DFT results

Calculations on a neutral Bi vacancy (site 2 of 3) in Bi3SbSTe5 (space group P1) (30 atoms per supercell) with HSE06 (remark: doubtful) yield a net spin magnetisation per cell of 1 Bohr magnetons.